Calculated properties

HSE06 predicts that interstitial C at the interfaces of SiO₂ with both polar surfaces of 4H-SiC (4.2 Å into the 4H-SiC from interface 1, the Si face, (0001), of 4H-SiC against SiO2, bonded to 1 C + 2 Si at charge +2, bonded to 1 C + 3 Si at charge -2) (remark: one site in one model; its depth differs with its charge) has a total spin moment in charge state -1 of 1 μ_B, a nearest-neighbour distance of the C atom (C–C), q = -1 of 1.421 Å, a q_IAO(C), charge state -1 of -0.87 e and a maximum on-site spin moment from Hirshfeld partitioning, on C, charge state -1 of 0.44 μ_B. HSE06 gives oxygen interstitial close to the amorphous HfO₂/amorphous InGaZn₄O₇ interface (2.8 Å into the amorphous InGaZn4O7 from interface 1, bonded to 1 In + 1 O + 1 Zn at charge +1, bonded to 1 Ga + 3 Zn at charge -2) (remark: one site in one model; its depth differs with its charge) a total spin moment in charge state -2 of 0.00 μ_B, a nearest-neighbor distance of the O atom, to Zn, charge state -2 of 1.926 Å and a q_IAO(O), charge state -2 of -1.21 e. HSE06 predicts that an N dangling bond (backed by two Si) near the interface of Si3N4 on the polar faces of GaN (3.3 Å into the amorphous Si3N4 from interface 1, the Ga face, (0001), of GaN against Si3N4) (remark: one site in one model) has a total spin moment in charge state 0 of 1 μ_B, a nearest-neighbor distance of the N atom, to Si, charge state 0 of 1.7 Å, a q_IAO(N), charge state 0 of -0.80 e and a maximum on-site spin moment from Hirshfeld partitioning, on N, charge state 0 of 0.69 μ_B. HSE06 gives As on Ga's site near the interface of Al2O3 on As-terminated In0.5Ga0.5As(001) (8.4 Å into the In0.5Ga0.5As from interface 2, the lower As-terminated (001) face of In0.5Ga0.5As against Al2O3, at a site bonded to 4 As) (remark: one site in one model) a total spin moment in charge state 0 of 0.00 μ_B, a nearest-neighbour distance of the As atom (As–As), q = 0 of 2.558 Å and a q_IAO(As), charge state 0 of 0.21 e. HSE06 predicts that V_O with added N near the a-SiO₂/a-InGaZnO₄ interface (1.3 Å into the amorphous InGaZnO4 from interface 1) (remark: one site in one model) has a total spin moment in charge state +1 of 0.00 μ_B, a nearest-neighbor distance of the N atom, to O, charge state +1 of 1.567 Å and a q_IAO(N), charge state +1 of -0.58 e. HSE06 gives hydrogen interstitial close to the amorphous HfO₂/amorphous InGaZnO₄ interface (5.6 Å into the amorphous HfO2 from interface 2, bonded to 1 O at charge +1, bonded to 2 Hf at charge -1) (remark: one site in one model) a total spin moment in charge state -1 of 0.00 μ_B, a nearest-neighbor distance of the H atom, to Hf, charge state -1 of 1.925 Å and a q_IAO(H), charge state -1 of -0.26 e. HSE06 predicts that a Si dangling bond (backed by three O) near the interface of SiO2 on Si(001) under 1.5% biaxial compression (3.3 Å into the amorphous SiO2 from interface 2) (remark: one site in one model) has a total spin moment in charge state 0 of 1 μ_B, a nearest-neighbor distance of the Si atom, to O, charge state 0 of 1.628 Å, a q_IAO(Si), charge state 0 of 1.40 e and a maximum on-site spin moment from Hirshfeld partitioning, on Si, charge state 0 of 0.63 μ_B. HSE06 predicts that a near-interface Ge vacancy in a pseudomorphic Si₀.₇₅Ge₀.₂₅/Si(001) heterostructure (2.1 Å into the Si0.75Ge0.25 from interface 1, at a site bonded to 4 Si) (remark: one site in one model) has a total spin moment in charge state 0 of 0.00 μ_B and a d(Si–Si), shortest across the vacancy in the 0 charge state of 2.97 Å. HSE06 predicts that O on Te's site beside a vacancy of Te in the same plane in free-standing monolayer 2H-MoTe2 (remark: may be a broken-symmetry spin state; such sites, shapes and spins missed their lab check) has a total magnetic moment (spin only) in charge state -1 of 1 μ_B. HSE06 predicts that free-standing 2H-MoSe₂ monolayer with Y at the Mo site (remark: the spin is unsure; such sites, shapes and spins missed their lab check) has a total magnetic moment (spin only) in charge state +1 of 2 μ_B and a total magnetic moment (spin only) in charge state 0 of 3 μ_B. HSE06 predicts that an O vacancy near the interface of HfO2/SiO2 on Si(110) (2.2 Å into the amorphous SiO2 from interface 2, the first interface of SiO2 with HfO2, at a site bonded to 1 Hf + 1 Si) (remark: one site in one model) has a total spin moment in charge state +1 of 1 μ_B, a shortest Si–Hf separation across the vacancy, charge state +1 of 3.72 Å and a maximum on-site spin moment from Hirshfeld partitioning, on Si, charge state +1 of 0.56 μ_B. HSE06 gives a Ge dangling bond (backed by three Ge) with added H near the interface of Al2O3 on Ge(001) (0.3 Å into the Ge from interface 1, the upper (001) face of Ge against Al2O3) (remark: one site in one model) a total spin moment in charge state 0 of 0.00 μ_B.